Simulation summary

Within RPBE, Pt₂Si (space group I4/mmm) (slab: large) (remark: +1.41 eV on another face) is found to have a DFT-RPBE adsorption energy of atomic oxygen minus that of OH of 0.92 eV.